Computed values

Formula, Symmetry, Case, Method, Remark, Result
precursor complex in the gas-phase ligand metathesis of Nb(CH3O)5 with Zn(C2H5)2 giving Nb(C2H5)(CH3O)4 and Zn(C2H5)(CH3O), -, in the singlet electronic state, r2SCAN-D4//ωB97X-D3(BJ), not checked against measurements, relative enthalpy at 298 K (vs. separated reactants) -47.2 kJ mol⁻¹
polar orthorhombic (Pca21) HfO2 with Sc on 12.5% of the cation sites and compensating vacancies on 3.12% of the O sites, -, "clamped to the polar phase's (001) plane at 0% biaxial strain, in its own lowest orientation, one quasi-random Hf28Sc4O62 cell", r2SCAN, not checked against measurements, calculated band gap Eg (counting any defect levels) 4.38 eV
gas-phase dissociative ionization e⁻ + Nb(iPr)Cl4 → Nb(iPr)Cl3 + Cl⁺ + 2 e⁻, -, -, r2SCAN-D4//ωB97X-D3(BJ), not checked against measurements, thermochemical threshold at 0 K 16.38 eV
normal Si–N bond at the polar-face nitrided SiO2/4H-SiC interfaces, -, "1.2 Å into the 4H-SiC from interface 2, the C face, (000-1), of 4H-SiC against nitrided SiO2, total charge 0, reaction: among the atoms of Si-N + H2O, a step that breaks O-H and forms N-H and Si-O", r2SCAN, one path at one site in one model; a more direct path may be much lower; not checked against measurements, "forward activation energy 0.45 eV; back-reaction barrier, Eb,rev 0.31 eV"
ScAl7N8, Cm, "Pt on Sc's site, an ordered alloy", r2SCAN, -, Bader charge of the Pt atom in charge state -3 -0.67 e
Mg-for-Si substitution at the CSL interface of tetragonal WSi2(110) and TiN(111) (Ti-terminated), -, "one solute atom per 0.71 nm², with TiN strained 1.2% and 0.4% to fit a 4:9 surface-cell match at 0.2° rotation", r2SCAN, "this method missed its lab check; an idealized interface, with no sites tried inside the TiN; the conductor would break within itself first", "change in Griffith work of interfacial separation per solute atom (Rice-Wang, negative if embrittling), solute on the WSi2 fracture surface -1.03 eV; change in Griffith work of interfacial separation due to the solute, per unit area, solute on the WSi2 free surface after cleavage -0.23 J/m2"
rutile (TiO2), -, "Mg atom occupying a Ti lattice site complexed with a Mg atom occupying a Ti lattice site, charge -1, spin 1/2, about C1 symmetry, nucleus: O with 1 O at 1.32 Å, 2 Mg at 2.03 to 2.25 Å and 1 Ti at 2.56 Å, 1.32 Å from the atom with the most spin", HSE06, "this charge is never the stable one; the sign means little, as η is near 1", ¹⁷O quadrupole coupling constant 16.0 MHz; nuclear quadrupole coupling asymmetry η 0.91
"bare θ-TaN(0001), Ta termination", -, "ordered monolayer of the amine C4H11N (R-NH2 → RNH2*, R = butyl), packing density 3.84 molecules/nm², 2 per supercell", r2SCAN+rVV10 on rev-vdW-DF2 geometries, this kind of calculation missed its lab check; such changes were mostly too negative, work function shift ΔΦ on coating -2.77 eV